The gallium–carbon complex (Ga_Si–C_O) in α-quartz SiO2 (charge-state-specific ground-state geometry) was studied in HSE06 (remark: not checked against measurements), where its acceptor ionization energy (0/1-) equals 4.01 eV, its dε(0/-1)/dP, referenced to the VBM equals 187 meV/GPa and its rate of change with pressure of EC − ET for the (0/-1) level equals -82 meV/GPa.
Within r2SCAN+rVV10//rev-vdW-DF2, the elementary step Si3H8* → SiH3SiH2* + SiH3* over the Si termination of TaSi2(10-12) in the presence of preadsorbed bromine (7.9 atoms/nm²) (1.53 nm² surface supercell) (remark: the same calculation in rev-vdW-DF2 missed its lab check on clean surfaces' barriers; the layer has a lower arrangement that the search missed; the surface itself rearranges; the layer rearranges into a higher form than its reference, and a lower one may exist; may include a further rebuilding of the surface; only an estimate, as no saddle converged) is found to have an energy of the activated complex relative to the reactant in the gas phase of 2.40 eV.
A tungsten-for-aluminum substitution in CuAl2 (I4/mcm, No. 140) (θ phase, 96-atom host supercell) was studied in r²SCAN, where its local magnetic moment on W equals 0.00 μ_B.
The oxygen–beryllium complex (O_C–Be_C) in cubic diamond (C) (in the q = -2 charge state) was studied in r²SCAN (remark: such values missed their lab check; one k-point can split like atoms by about 0.3 eV), where its initial-state C 1s core-level binding-energy shift relative to the perfect crystal (single atom 1.9 Å from the defect center, lower value of the 2 inequivalent sites at that distance) equals -4.14 eV, its average initial-state C 1s core-level shift (CLS, binding-energy scale) from pristine bulk for 2 atoms in the shell 1.9 Å from the defect center, higher in value of the shell's 2 environments equals 0.21 eV, its initial-state EB(defective) − EB(pristine) for C 1s, averaged over 2 atoms 2.1 Å from the defect center equals -4.11 eV, its C 1s XPS binding energy shift from the pristine host (initial-state approximation, one atom 2.3 Å away from the defect center) equals -5.07 eV, its initial-state EB(defective) − EB(pristine) for C 1s, averaged over 2 atoms 2.5 Å from the defect center equals -1.27 eV and its initial-state EB(defective) − EB(pristine) for C 1s, averaged over 2 atoms 2.6 Å from the defect center equals -1.08 eV.
Within PBEsol, Ge on Ta's site at the ⟨100⟩ edge dislocation in Ta (Im-3m) (Burgers vector ⟨100⟩, line along ⟨011⟩, glide plane (011), one defect per 9.3 Å of line) is found to have a nearest-neighbor distance of Ge in the bulk of 2.85 Å and a Löwdin charge of Ge in the bulk of -0.45 e.
Within transition-state theory with Eckart tunneling on PW6B95-D3(BJ)//ωB97X-D3(BJ), the gas-phase protolysis Rh(acac)(cod) + (CH3)2NNH2 → Rh(CH3N(CH3)NH)(cod) + Hacac (Hacac: acetylacetone (enol), acac: acetylacetonate, cod: 1,5-cyclooctadiene) (remark: the same calculation in ωB97M-V missed its lab check on rates) is found to have a log₁₀ of the second-order rate constant (cm³ molecule⁻¹ s⁻¹) in the infinite-pressure limit at 100 °C of -27.8, a log₁₀ of the second-order rate constant (cm³ molecule⁻¹ s⁻¹) in the infinite-pressure limit at 200 °C of -25.3, a log₁₀ of the second-order rate constant (cm³ molecule⁻¹ s⁻¹) in the infinite-pressure limit at 300 °C of -23.7 and a log₁₀ of the second-order rate constant (cm³ molecule⁻¹ s⁻¹) in the infinite-pressure limit at 400 °C of -22.5.
SiH(CH3)2* → Si(CH3)2* + H* on Pt(111) was studied in RPBE//rev-vdW-DF2 (remark: not checked against measurements), where its surface reaction energy ΔE, each adsorbate in its own cell equals -0.99 eV.
Within RPBE, V at the Cu(111)/3C-SiC(111) coincidence interface with Si-terminated SiC (area per solute 0.72 nm², supercell with 13:9 surface cells, rotation angle 13.9°, in-plane strains in SiC of -1.4% and -1.4%) (remark: the same calculation in r2SCAN missed its lab check; an idealized interface, with no sites tried inside the SiC; the conductor would break within itself first) is found to have a change in ideal work of separation per segregant atom, Rice-Wang thermodynamic model, segregant on the Cu fracture surface (negative if embrittling) of 0.80 eV.